Computed values

* SrCa3O8 in P2: r²SCAN mean electron effective mass 1.22 electron masses
* InAl4SbAs4 in Imm2, orthorhombic: optB88-vdW volume 26.0 Å³ per atom